[r2SCAN-L] monoclinic Ba₃Ca₃SeS₅ in Cm, no. 8: enthalpy of mixing ΔH_mix from the R-3m end members BaCaS₂ and BaCaSe₂ = 4.286 meV per atom
[r2SCAN-L] monoclinic Ba₃Ca₃Se₅S in Cm, no. 8: enthalpy of mixing ΔH_mix from the R-3m end members BaCaS₂ and BaCaSe₂ = 4.413 meV per atom